NaAlS2 (R3m, rhombohedral) | GGA-PBEsol | mean electron mass 0.45 m_e
Co4Ga3Ge (P4/mmm, tetragonal) | PET-OMat-S (machine-learned potential) | energy of formation -0.21 eV/atom